First-principles data

Si dangling-bond defect of the Si_2O≡Si type near the interface of HfSiO$_4$ on Si(001), 0.7 Å into the Si from interface 1, the upper (001) face of Si against HfSiO4, total charge 0, reaction: Si• + H2 → Si-H + H by r2SCAN+rVV10 (remark: one path at one site in one model; the released atom ends up bonded, not free; the products have a lower arrangement; the same calculation in HSE06 missed its lab check) => reverse barrier 0.73 eV, ΔE = E$_{final}$ − E$_{initial}$ -0.09 eV
threefold-coordinated C atom with one dangling bond and three Si neighbours, near the interface between SiO$_2$ and the polar (0001) and (000-1) faces of 4H-SiC (model no. 4), 0.8 Å into the 4H-SiC from interface 2, the C face, (000-1), of 4H-SiC against SiO2, total charge 0, reaction: C• + H2 → C-H + H by r2SCAN+rVV10 (remark: one path at one site in one model; the products have a lower arrangement; the same calculation in HSE06 missed its lab check) => reverse barrier 0.16 eV, ΔE = E$_{final}$ − E$_{initial}$ -0.05 eV
H-terminated Si(111) (one H per surface Si atom), etch step (*Si)3SiH + I(g) → (*Si)3Si• + HI(g) (I• taking H), A$_{cell}$ = 1.15 nm² by HSE06-D3(BJ)//r2SCAN+rVV10 with a CCSD(T) cluster correction (remark: this method missed its lab check on barriers; semilocal DFT tends to lower or remove radicals' barriers; the product is barely a minimum; the saddle may be that of another motion) => backward barrier from the surface-bound products 0.02 eV
hydroxylated hexagonal La2O3(0001), with 10.0 OH per nm², etch step *La + *OH + HBr(g) → *La-Br + H2O(g) (HBr turning OH into H2O), 1.20 nm² cell by ωB97M-V//r2SCAN+rVV10 (remark: not checked against measurements; a higher saddle may lie on the way; a lower path may exist; the saddle covers only a later part of the step; the saddle covers only part of the step; the saddle may be that of another motion; the surface has many forms, and lower ones may exist; the surface is metastable, as it has a lower form) => backward barrier from the adsorbed product state 0.21 eV